r2SCAN meta-GGA gives MgYCsCl6 (P312) a volume of 34.0 Å³/atom.
r²SCAN+rVV10 predicts that NbUO4Cl2 (P-1) has a calculated band gap of 1.16 eV.
r²SCAN+D4 gives AgGeI3 (P3m1) a density of 5.21 g/cm³ and an energy above competing phases of 54 meV/atom.
HSE06 hybrid DFT predicts that Cu4Y4K2Se9 (C2/m) has a calculated least direct gap of 1.80 eV.